Cs3RbClI3 (R-3m) (-2% biaxial strain in the (10-10) plane) was studied in MACE-MPA-0 (machine-learned potential), where its strain energy equals 2.357 meV per atom and its average in-plane stress (tensile positive) equals -0.415 GPa. tetragonal barium metatitanate (under biaxial strain of -2% in the (110) plane) was studied in GGA-PBEsol, where its strain energy equals 10.25 meV per atom and its average in-plane stress (tensile positive) equals -6.351 GPa. Within SevenNet-l3i5 (machine-learned potential), Pb3ZrTi2O9 (P4mm) (-2% biaxial strain in the (001) plane) (remark: doubtful: it relaxed to a cell whose proportions differ from the given one's by over 8%) is found to have a strain energy of 4.419 meV per atom and an average in-plane stress (tensile positive) of -2.562 GPa. ordered In₀.₅Al₀.₅P₀.₅As₀.₅ (R3m) (under biaxial strain of -1% in the (0001) plane) was studied in PET-OMAD-S+D3(BJ) (machine-learned potential), where its strain energy equals 1.911 meV per atom and its average in-plane stress (tensile positive) equals -1.380 GPa. Within WC, Ni2PCl (P-4m2) (+3% biaxial strain in the (001) plane, other dimensions held) is found to have a strain energy of 16.24 meV per atom and an average in-plane stress (tensile positive) of 5.442 GPa. rutile tin(IV) oxide (under biaxial strain of +2% in the (110) plane) was studied in GGA-PBEsol, where its strain energy equals 14.26 meV per atom and its average in-plane stress (tensile positive) equals 9.290 GPa. lithium indate (LiInO₂) (R3̄m) (uniaxially strained by +1.5% along [0001], zero transverse strain) was studied in GGA-PBEsol, where its strain energy equals 0.802 meV per atom and its uniaxial stress (tension positive) equals 2.092 GPa. Within PET-OMat-S (machine-learned potential), ordered Sc₀.₅Ga₀.₅N (R3̄m) (under biaxial strain of -0.5% in the (0001) plane) is found to have a strain energy of 0.760 meV per atom and an average in-plane stress (tensile positive) of -2.294 GPa. rock-salt AgF (Fm-3m) (+2.25% biaxial strain in the (001) plane, other dimensions held) was studied in PET-MAD-S 1.6 (machine-learned potential), where its strain energy equals 7.098 meV per atom and its average in-plane stress (tensile positive) equals 3.142 GPa. Within rigid-ion Morse (force field), SrFe2ZrO6 (Imm2) (+1% biaxial strain in the (001) plane, other dimensions held) is found to have a strain energy of 2.372 meV per atom and an average in-plane stress (tensile positive) of 3.216 GPa. Within GGA-PBE, epsilon-iron monosilicide (P2₁3) (under biaxial strain of +0.5% in the (111) plane) is found to have a strain energy of 0.748 meV per atom and an average in-plane stress (tensile positive) of 2.334 GPa. Within MACE-MPA-0 (machine-learned potential), FePI (Pmn21) (+2% uniaxial strain along [010]) (remark: doubtful: it relaxed to a cell whose proportions differ from the given one's by over 8%) is found to have a strain energy of 1.736 meV per atom and a uniaxial stress (tension positive) of 1.425 GPa. Mo₃Si₅C₈ (P3m1) (under biaxial strain of +2% in the (101̄0) plane) was studied in PET-OMAD-S (machine-learned potential), where its strain energy equals 11.45 meV per atom and its average in-plane stress (tensile positive) equals 8.327 GPa. Within MACE-MPA-0 (machine-learned potential), Li3Mn3SbO8 (C2/m) (+3.6% biaxial strain in the (001) plane) is found to have a strain energy of 14.81 meV per atom and an average in-plane stress (tensile positive) of 5.520 GPa. Within PBE+D3, Ba2CaAs2 (Cmc21) (+2.4% biaxial strain in the (001) plane) (remark: doubtful: it includes the strain energy of another functional's geometry) is found to have a strain energy of 0.600 meV per atom. Sn₂PbBaO₆ (Pmm2) (under biaxial strain of -1% in the (100) plane) was studied in GGA-PBE, where its strain energy equals 2.616 meV per atom and its average in-plane stress (tensile positive) equals -2.695 GPa.